Computed values

HSE12s gives Pt4SSe2Te5 [P3m1] a density of states within about 0.4 eV of the Fermi level of 0.273 states/eV per atom.

r²SCAN+rVV10 gives HfAgZn (1 1 0) [I4mm] (10.8 Å film) a work function of 4.20 eV.

HSE06 hybrid DFT predicts that MgNiN [P4/mmm] (remark: doubtful: it includes the strain energy of another functional's geometry) has an energy of formation of -0.38 eV per atom.

r2SCAN meta-GGA gives a Mg_Ag center in AgCuGa4 [P4/mmm] (1 in 4) a density of states within about 0.4 eV of the Fermi level of 0.288 states/eV per atom.

r2SCAN meta-GGA gives a Zn_Si center in MoNi2Si2 [P4/mbm] (1 in 12) a density of states within about 0.4 eV of the Fermi level of 0.431 states/eV per atom.

SevenNet-0 (machine-learned potential) gives Cr substituting for Nb (6-fold site) in Nb3Si2 [P4/mbm] (1 in 18) a substitution energy of 1.08 eV.

SevenNet-0+D3(BJ) (machine-learned potential) predicts that a F_i⁰ center in SrCu2B2O6 [I4/mcm] (44-atom cell, from the pure elements) (remark: not the ground state) has a defect formation energy of -1.91 eV.

HISS+SOC gives YS2 (0 1 0) [C2/m] (4.3 Å film) a calculated smallest direct gap of 3.562 eV.

r²SCAN+D3(BJ) gives Zr2Ti2SeS7 [Cm] a volume of 21.3 Å³ per atom.

r2SCAN meta-GGA gives a (10-10) film of Au5Ag (about 9 Å thick ({11-20} on the underlying hexagonal axes), with Mg for the outermost Au) a work function of 3.22 eV.

PET-OMat-S (machine-learned potential) gives CrTiZrN3 [I4mm] a shear modulus (Hill average) of 123.9 GPa, a Young's modulus (Hill average) of 314.1 GPa, an elastic constant C11 of 404.6 GPa, an elastic constant C12 of 147.4 GPa, an elastic constant C13 of 123.9 GPa and an elastic constant C33 of 424.8 GPa.

TASK gives Rb2CdSnCl6 (10-10) [R-3] (8.7 Å film) an electron affinity of 2.34 eV.

r²SCAN+rVV10 gives SnGeO3 [P21/c] a hole mass (harmonic mean over directions) of 1.275 m_e.

BLYP+D3(BJ) predicts that a Br_O center (site 1 of 3) in Sr2ZnO3 [Pnma] (1 in 24) (remark: doubtful: it includes the strain energy of another functional's geometry) has a substitution energy of 4.20 eV.

r²SCAN+rVV10 predicts that a Cr_Hf⁰ center in Hf2WCr3 [R-3m] (24-atom cell) (remark: doubtful) has a density of states within about 0.4 eV of the Fermi level of 0.671 states/eV per atom, a net spin moment of the cell of 0.007 μB and a largest spin moment on one atom of 2.947 μB.

r2SCAN meta-GGA gives Cd4AtCl7 [P1] an energy of formation of -1.22 eV per atom.

HSE06 hybrid DFT gives vanadium incorporated on the Mo sublattice (site 1 of 2) in SrMoN3 [P1] (1 in 6) a calculated widest gap near the Fermi level of 1.377 eV, a calculated gap between filled and empty levels of 1.377 eV, a net spin moment of the cell of 1 μB and a largest spin moment on one atom of 0.234 μB.

OFR2 gives Hf2Zr2N3 [P-1] a density of states within about 0.4 eV of the Fermi level of 0.374 states/eV per atom.

HSE06 hybrid DFT predicts that a V_O⁰ center in SrCoO2Br [Cmcm] (30-atom cell) has a net spin moment of the cell of 12 μB and a largest spin moment on one atom of 2.118 μB.

HISS gives the (001) surface of CdAs2 [P41212] (5.1 Å film) a calculated band gap of 2.02 eV. Experimentally, bulk CdAs2 (I4122) has a band gap of 1.0 eV (approximate value, crystalline).

HSE06 hybrid DFT predicts that a V_Al⁰ center (site 1 of 5) in In2Al5P2As5 [Cm] (42-atom cell) has a calculated widest gap near the Fermi level of 1.410 eV and a calculated gap between filled and empty levels of 0.000 eV.

HSE06 hybrid DFT gives Hf2CuGa (1 1 0) [Fm-3m] (4.6 Å film) (remark: doubtful: it includes the strain energy of another functional's geometry) a surface energy of 1.87 J/m².

r2SCAN meta-GGA predicts that AgTlS2 [I-42d] has an elastic constant C44 of 19.21 GPa, a Poisson's ratio (Hill average) of 0.388, a longitudinal speed of sound in a polycrystal of 3.426 km/s, a transverse speed of sound in a polycrystal of 1.465 km/s and an elastic Debye temperature of 167.1 K.

BLYP gives an O_N center in Ti4MoC4N [R-3m] (1 in 4) a density of states within about 0.4 eV of the Fermi level of 0.385 states/eV per atom.